{"formula": "BaY2O4", "sg": "#227", "case": "neutral oxygen vacancy, 28-atom cell", "xc": "r2SCAN", "avg. 1NN radial relaxation around the defect (+ outward, − inward) [Å]": 0.085, "maximum atomic displacement in the host lattice [Å]": 0.113}
{"formula": "YPtGa4", "sg": "#11", "case": "neutral yttrium on the gallium site (5-fold site), 24-atom cell", "xc": "r2SCAN", "avg. 1NN radial relaxation around the defect (+ outward, − inward) [Å]": 0.135, "maximum atomic displacement in the host lattice [Å]": 0.318}
{"formula": "AuCu4Sn", "sg": "F-43m", "case": "neutral Au-on-Sn antisite, 24-atom cell", "xc": "r2SCAN", "avg. 1NN radial relaxation around the defect (+ outward, − inward) [Å]": -0.026, "maximum atomic displacement in the host lattice [Å]": 0.050}
{"formula": "RbHg2InTe4", "sg": "#23", "case": "neutral mercury on the indium site, 32-atom cell", "xc": "PBEsol", "avg. 1NN radial relaxation around the defect (+ outward, − inward) [Å]": 0.000, "maximum atomic displacement in the host lattice [Å]": 0.089}
{"formula": "Cu2HfSSe2", "sg": "#2", "case": "neutral sulfur on the selenium site (6-fold site), 24-atom cell", "xc": "HSE06", "avg. 1NN radial relaxation around the defect (+ outward, − inward) [Å]": -0.066, "maximum atomic displacement in the host lattice [Å]": 0.263}
{"formula": "Ta5Ru6Cu", "sg": "#71", "case": "neutral tantalum vacancy (site 1 of 3), 24-atom cell", "xc": "r2SCAN", "avg. 1NN radial relaxation around the defect (+ outward, − inward) [Å]": 0.003, "maximum atomic displacement in the host lattice [Å]": 0.093}
{"formula": "Sc3Ir2Ga3", "sg": "P31m", "case": "neutral Ir-on-Sc antisite, 24-atom cell", "xc": "r2SCAN", "avg. 1NN radial relaxation around the defect (+ outward, − inward) [Å]": -0.185, "maximum atomic displacement in the host lattice [Å]": 0.637}
{"formula": "ZrMoN2", "sg": "#148", "case": "neutral zirconium vacancy (site 2 of 2), 48-atom cell", "xc": "r2SCAN", "avg. 1NN radial relaxation around the defect (+ outward, − inward) [Å]": 0.056, "maximum atomic displacement in the host lattice [Å]": 0.202}
{"formula": "ordered InAs0.375Sb0.625", "sg": "#160", "case": "neutral indium vacancy (site 6 of 8), 48-atom cell", "xc": "r2SCAN", "avg. 1NN radial relaxation around the defect (+ outward, − inward) [Å]": -0.449, "maximum atomic displacement in the host lattice [Å]": 0.466}
{"formula": "Zr4C3P", "sg": "#194", "case": "neutral carbon vacancy (site 1 of 2), 48-atom cell", "xc": "r2SCAN", "avg. 1NN radial relaxation around the defect (+ outward, − inward) [Å]": 0.119, "maximum atomic displacement in the host lattice [Å]": 0.120}
{"formula": "Sc2Rh4ZnGa", "sg": "#123", "case": "neutral gallium vacancy, 32-atom cell", "xc": "r2SCAN", "avg. 1NN radial relaxation around the defect (+ outward, − inward) [Å]": 0.055, "maximum atomic displacement in the host lattice [Å]": 0.055}
{"formula": "CsZn4As3", "sg": "#123", "case": "neutral arsenic vacancy (8-fold site), 32-atom cell", "xc": "r2SCAN", "avg. 1NN radial relaxation around the defect (+ outward, − inward) [Å]": -0.255, "maximum atomic displacement in the host lattice [Å]": 0.277}
{"formula": "Cu2InAlO4", "sg": "Pmma", "case": "neutral In vacancy, 32-atom cell", "xc": "r2SCAN", "avg. 1NN radial relaxation around the defect (+ outward, − inward) [Å]": 0.084, "maximum atomic displacement in the host lattice [Å]": 0.121}
{"formula": "Cd6SSe2Te3", "sg": "#8", "case": "neutral selenium vacancy (site 2 of 2), 36-atom cell", "xc": "r2SCAN", "avg. 1NN radial relaxation around the defect (+ outward, − inward) [Å]": -0.186, "maximum atomic displacement in the host lattice [Å]": 0.901}
{"formula": "BaCaMgZn", "sg": "F-43m", "case": "neutral Zn vacancy, 32-atom cell", "xc": "r2SCAN", "avg. 1NN radial relaxation around the defect (+ outward, − inward) [Å]": 0.059, "maximum atomic displacement in the host lattice [Å]": 0.110}
{"formula": "NbTi3O8", "sg": "Cm", "case": "neutral O vacancy (site 3 of 8), 36-atom cell", "xc": "r2SCAN", "avg. 1NN radial relaxation around the defect (+ outward, − inward) [Å]": -0.003, "maximum atomic displacement in the host lattice [Å]": 0.167}
{"formula": "Pb6Cd2SeTe7", "sg": "#6", "case": "neutral lead on the cadmium site (next to 6 Te), 32-atom cell", "xc": "r2SCAN", "avg. 1NN radial relaxation around the defect (+ outward, − inward) [Å]": 0.128, "maximum atomic displacement in the host lattice [Å]": 0.135}
{"formula": "CaPdCd", "sg": "#62", "case": "neutral calcium vacancy, 24-atom cell", "xc": "r2SCAN", "avg. 1NN radial relaxation around the defect (+ outward, − inward) [Å]": -0.020, "maximum atomic displacement in the host lattice [Å]": 0.110}
{"formula": "KH8N3", "sg": "#20", "case": "neutral hydrogen vacancy (site 1 of 4), 48-atom cell", "xc": "r2SCAN", "avg. 1NN radial relaxation around the defect (+ outward, − inward) [Å]": 0.050, "maximum atomic displacement in the host lattice [Å]": 0.526}
{"formula": "Ti2VC2", "sg": "#12", "case": "neutral vanadium on the titanium site (4-fold site), 30-atom cell", "xc": "r2SCAN", "avg. 1NN radial relaxation around the defect (+ outward, − inward) [Å]": -0.040, "maximum atomic displacement in the host lattice [Å]": 0.050}
{"formula": "ZrPtSe2Te2", "sg": "#156", "case": "neutral zirconium on the platinum site (next to 3 Se and 3 Te), 36-atom cell", "xc": "r²SCAN+rVV10", "avg. 1NN radial relaxation around the defect (+ outward, − inward) [Å]": 0.163, "maximum atomic displacement in the host lattice [Å]": 0.262}
{"formula": "B5PAs2Sb2", "sg": "#44", "case": "neutral antimony vacancy (site 1 of 2), 50-atom cell", "xc": "r2SCAN", "avg. 1NN radial relaxation around the defect (+ outward, − inward) [Å]": -0.475, "maximum atomic displacement in the host lattice [Å]": 0.680}
{"formula": "Nb6PdGa", "sg": "#200", "case": "neutral palladium on the gallium site, 32-atom cell", "xc": "r2SCAN", "avg. 1NN radial relaxation around the defect (+ outward, − inward) [Å]": 0.041, "maximum atomic displacement in the host lattice [Å]": 0.060}
{"formula": "Ti3NbPt12", "sg": "#123", "case": "neutral titanium on the platinum site (site 2 of 5), 32-atom cell", "xc": "r2SCAN", "avg. 1NN radial relaxation around the defect (+ outward, − inward) [Å]": 0.003, "maximum atomic displacement in the host lattice [Å]": 0.048}